First-principles data

rSCAN predicts that neutral B in an interstitial position in strontium disilicide (P4132) (simulation box of 24 atoms) has a calculated gap between filled and empty levels of 0.000 eV.
DFT-LDA gives a neutral missing Hg atom in ordered HgTe0.25S0.75 (P-43m) (simulation box of 32 atoms) a calculated gap between filled and empty levels of 0.000 eV.
PBE+D3(BJ) predicts that an As-for-Se substitution (site 2 of 4) in ordered GaTe0.5Se0.5 (P3m1) (x_As = 8.33%) has a calculated gap between filled and empty levels of 0.000 eV.
PBE0 gives a S-for-I substitution (next to 2 Cd) in ordered Cd0.5Hg0.5I2 (P-4m2) (sublattice concentration 1/16) a calculated gap between filled and empty levels of 1.491 eV, a net spin moment of the cell of 1 μB and a largest spin moment on one atom of 0.496 μB.
r²SCAN+D3(BJ) predicts that Al2NP (R3m) has a calculated gap between filled and empty levels of 0.000 eV.
HSE predicts that a neutral S-on-W antisite in a sheet of WS2 (36-atom cell) has a calculated gap between filled and empty levels of 0.874 eV.
AM05 gives a Se-for-N substitution (site 3 of 5) in Ga6N5P (Cm) (sublattice concentration 1/10) a calculated gap between filled and empty levels of 0.000 eV.
GGA-PBEsol predicts that a Si-for-Ga substitution in AsGaPTl (Pmm2) (x_Si = 12.5%) has a calculated gap between filled and empty levels of 0.000 eV.
PBE+D3(BJ) predicts that Sb substituting for Se in Al2SeS (P-6m2) (under -2.25% of biaxial strain in the (0001) plane, 1 in 8) (remark: doubtful: the moment doesn't fit the electron count, so bands are partly filled on this k-mesh) has a calculated gap between filled and empty levels of 0.000 eV.
DFT-LDA gives a Cd-for-In substitution (site 5 of 6) in In6SSe2Te3 (P3m1) (x_Cd = 16.7%) a calculated gap between filled and empty levels of 0.000 eV.
PBE0 predicts that a Nb-for-Ti substitution in titanium orthosilicate (Cmmm) (sublattice concentration 1/4) has a calculated gap between filled and empty levels of 0.000 eV.
GGA-PBEsol predicts that Pb substituting for Bi in half-Heusler YNiBi (F-43m) (1 in 8) has a calculated gap between filled and empty levels of 0.000 eV.